DFT results

crystal & symmetry & system & theory & net magnetization [μB per atom] \\
\hline
CrHf2N3 & Immm & -1.5% (001) biaxial strain & r²SCAN & 0.43 \\
zircon GdO4V & - & - & LDA+U & 1.17 \\